First-principles data

C12H18O7 (space group P-1) was studied in r2SCAN+rVV10, where its mean Bader basin volume (C) equals 7.4 Å³, its mean Bader basin volume (H) equals 6.5 Å³ and its mean Bader basin volume (O) equals 15.7 Å³.

double perovskite Sr2InIrO6 was studied in r²SCAN, where its mean spins with what they induce (Ir) equals 2 μB.